DFT results

Crystal & Space group & Functional & Heat of formation [eV/atom] \\
\hline
Al$_{2}$CCrTa$_{3}$ & Fd$\bar{3}$m, No. 227 & r²SCAN & -0.51 \\
Fr2NaAmF6 & Fm-3m & r²SCAN & -3.34 \\
AgBa$_{2}$HfS$_{5}$ & Cmc2$_{1}$, No. 36 & r2SCAN+rVV10 & -1.69 \\
Mn$_{6}$O$_{12}$Ti & P$\bar{1}$, No. 2 & r2SCAN+U & -2.08 \\
C$_{16}$H$_{16}$N$_{2}$O$_{2}$S & P$\bar{1}$, No. 2 & r2SCAN+rVV10 & -0.14 \\
C$_{4}$H$_{8}$AgNO$_{4}$S$_{2}$ & P2$_{1}$/c, No. 14 & r2SCAN+rVV10 & -0.28 \\
Pa$_{2}$PuRb$_{3}$Te$_{6}$ & C2/m, No. 12 & r2SCAN+rVV10 & -1.26 \\
As$_{3}$Y$_{5}$ & P6$_{3}$/mcm, No. 193 & r²SCAN & -1.26 \\